Within r2SCAN, Zr2CN (R-3m) is found to have a shear modulus of 180.5 GPa and a Young's modulus of 436 GPa.